First-principles data

Sm18Si4As17 in P-3m1, wavelength: 633, thickness: 10
functional: r2SCAN meta-GGA
b* component in CIE L*a*b* color space: 0.0
CIE 1976 a,b chroma: 1
α_sol (flat surface): 62 %
light transmittance τv of a layer of thickness 10 nm under daylight illumination: 40 %
hyperbolic window width ΔE: 0.00 eV
reflectance difference between polarizations at 633 nm: 1 points